Computed values

r2SCAN+U+rVV10 gives Mg$_2$MnO$_6$W (R3) a density of 5.91 g/cc and an energy relative to competing phases of 19 meV atom⁻¹.

r2SCAN+rVV10 gives ferruccite (NaBF4) (Cmcm) a density of 2.70 g/cc, an energy relative to competing phases of -201 meV atom⁻¹ and a cohesive energy (E$_{coh}$) of 5.04 eV per atom. Experiment gives it a density of 2.47 g/cm³ (orthorhombic).

r²SCAN predicts that Mn2Pd4InSn (R-3m) has a density of 9.82 g/cc, an energy relative to competing phases of -4 meV atom⁻¹, a cohesive energy (E$_{coh}$) of 4.11 eV per atom and an electronic DOS g(E$_F$) of 0.37 per eV per atom.

r²SCAN gives NaSbSr (Pnma) a density of 4.01 g/cc, an energy relative to competing phases of 7 meV atom⁻¹ and a cohesive energy (E$_{coh}$) of 2.83 eV per atom.

PBEsol gives NiRhSb$_6$ (C2/m) a density of 7.65 g/cc, an energy relative to competing phases of 20 meV atom⁻¹ and an electronic DOS g(E$_F$) of 0.38 per eV per atom.

r²SCAN predicts that NaNb$_3$O$_8$ (sodium triniobate) (P2$_1$/c) has a density of 4.87 g/cc, an energy relative to competing phases of -14 meV atom⁻¹ and a cohesive energy (E$_{coh}$) of 6.44 eV per atom.

r²SCAN gives CScTa (Pmmn) a density of 8.53 g/cc, an energy relative to competing phases of 6 meV atom⁻¹, a cohesive energy (E$_{coh}$) of 7.14 eV per atom and an electronic DOS g(E$_F$) of 0.30 per eV per atom.

r2SCAN+U gives W$_2$O$_5$ (tungsten pentoxide) (P2/m) a density of 7.89 g/cc, an energy relative to competing phases of 46 meV atom⁻¹ and an electronic DOS g(E$_F$) of 0.13 per eV per atom.

r²SCAN gives AlPt$_2$Y$_6$ (Immm) a density of 6.65 g/cc, an energy relative to competing phases of 23 meV atom⁻¹, a cohesive energy (E$_{coh}$) of 5.17 eV per atom and an electronic DOS g(E$_F$) of 0.74 per eV per atom.

r²SCAN gives CaLaMgTaO6 (Pc) a density of 6.48 g/cc, an energy relative to competing phases of -22 meV atom⁻¹ and a cohesive energy (E$_{coh}$) of 6.66 eV per atom.

r²SCAN gives MnO$_4$Zn$_2$ (Pbam) a density of 6.09 g/cc, an energy relative to competing phases of 70 meV atom⁻¹ and a cohesive energy (E$_{coh}$) of 4.27 eV per atom.

OFR2 predicts that OsPZr (Pnma) has a density of 11.34 g/cc and an electronic DOS g(E$_F$) of 0.56 per eV per atom.

r²SCAN gives rock-salt SrTe (Fm-3m) a density of 4.74 g/cc, an energy relative to competing phases of -338 meV atom⁻¹ and a cohesive energy (E$_{coh}$) of 4.07 eV per atom. Experimentally, it has a density of 4.83 g/cm³ (rock-salt) and a cohesive energy of 660 kJ/mol, or 3.42 eV per atom (heats of formation).

r2SCAN+U predicts that LiSr15Cu8Ir8O48 (P1) has a density of 7.01 g/cc, an energy relative to competing phases of 16 meV atom⁻¹ and an electronic DOS g(E$_F$) of 0.12 per eV per atom.

r²SCAN gives Sb$_2$Ti$_5$Zn (I4/mcm) a density of 6.48 g/cc, an energy relative to competing phases of -11 meV atom⁻¹, a cohesive energy (E$_{coh}$) of 4.25 eV per atom and an electronic DOS g(E$_F$) of 0.69 per eV per atom.

r²SCAN predicts that Pt$_2$Si$_2$Th (P4/nmm) has a density of 12.56 g/cc, an energy relative to competing phases of -110 meV atom⁻¹, a cohesive energy (E$_{coh}$) of 6.52 eV per atom and an electronic DOS g(E$_F$) of 0.29 per eV per atom.

r2SCAN+rVV10 gives CuC$_6$O$_2$NH$_4$ (P2$_1$/c) a density of 2.31 g/cc, an energy relative to competing phases of 258 meV atom⁻¹ and a cohesive energy (E$_{coh}$) of 5.25 eV per atom.

r²SCAN predicts that PbRhTb (P$\bar{6}$2m) has a density of 11.89 g/cc, an energy relative to competing phases of -72 meV atom⁻¹ and an electronic DOS g(E$_F$) of 0.57 per eV per atom.

PBEsol gives Y16Si31P (Fmm2) a density of 4.29 g/cc and an electronic DOS g(E$_F$) of 0.47 per eV per atom.

r2SCAN+rVV10 predicts that Cd$_7$Hg$_8$PtSe$_8$Te$_8$ (P1) has a density of 7.11 g/cc, an energy relative to competing phases of 107 meV atom⁻¹ and a cohesive energy (E$_{coh}$) of 2.30 eV per atom.

r2SCAN+rVV10 predicts that HgKSe$_3$Y (Cmcm) has a density of 5.59 g/cc, an energy relative to competing phases of 41 meV atom⁻¹ and a cohesive energy (E$_{coh}$) of 3.77 eV per atom.

PBEsol gives N$_2$YZr (R$\bar{3}$m) a density of 6.73 g/cc, an energy relative to competing phases of -11 meV atom⁻¹ and an electronic DOS g(E$_F$) of 0.23 per eV per atom.

r2SCAN+rVV10 predicts that Ca3WO6 (P21/c) has a density of 5.23 g/cc, an energy relative to competing phases of -50 meV atom⁻¹ and a cohesive energy (E$_{coh}$) of 6.32 eV per atom.

r²SCAN gives CuGePS (Pca2$_1$) a density of 4.42 g/cc, an energy relative to competing phases of 7 meV atom⁻¹ and a cohesive energy (E$_{coh}$) of 3.81 eV per atom.

r²SCAN gives face-centered cubic yttrium (no spin) a density of 4.45 g/cc, a cohesive energy (E$_{coh}$) of 4.03 eV per atom and an electronic DOS g(E$_F$) of 1.645 per eV per atom. As measured, Y (P63/mmc) has a cohesive energy of 421.3 kJ/mol, or 4.366 eV per atom (atomisation enthalpy at 298 K). As measured, Y (hcp, P63/mmc) has a density of 4.47 g/cm³ (293 K).

r²SCAN predicts that V64AgSi31C32 (P-6m2) has a density of 5.35 g/cc, an energy relative to competing phases of 50 meV atom⁻¹, a cohesive energy (E$_{coh}$) of 5.97 eV per atom and an electronic DOS g(E$_F$) of 0.49 per eV per atom.

r2SCAN+rVV10 predicts that GeSe$_4$Y$_2$ (Fd$\bar{3}$m) has a density of 4.68 g/cc, an energy relative to competing phases of 91 meV atom⁻¹ and a cohesive energy (E$_{coh}$) of 4.90 eV per atom.

r²SCAN gives O$_6$ReSb (P4/mmm) a density of 6.14 g/cc and a cohesive energy (E$_{coh}$) of 4.85 eV per atom.

r²SCAN gives AgPdTb$_2$ (Fm$\bar{3}$m) a density of 9.81 g/cc, an energy relative to competing phases of 36 meV atom⁻¹ and an electronic DOS g(E$_F$) of 0.69 per eV per atom.

r²SCAN gives Ga$_2$Ni$_4$Ti$_3$ (R$\bar{3}$m) a density of 6.98 g/cc, an energy relative to competing phases of 110 meV atom⁻¹, a cohesive energy (E$_{coh}$) of 4.69 eV per atom and an electronic DOS g(E$_F$) of 0.69 per eV per atom.

r2SCAN+rVV10 predicts that KNaSe (Pnma) has a density of 2.85 g/cc, an energy relative to competing phases of -44 meV atom⁻¹ and a cohesive energy (E$_{coh}$) of 2.90 eV per atom.

r²SCAN gives Li$_2$RhSr (Pmmn) a density of 4.09 g/cc, an energy relative to competing phases of 37 meV atom⁻¹, a cohesive energy (E$_{coh}$) of 2.70 eV per atom and an electronic DOS g(E$_F$) of 0.47 per eV per atom.